WTe2 (tungsten ditelluride), isolated sheet, in-plane εxx = εyy = -1.5% by DFT (LDA) => electron affinity 3.5 eV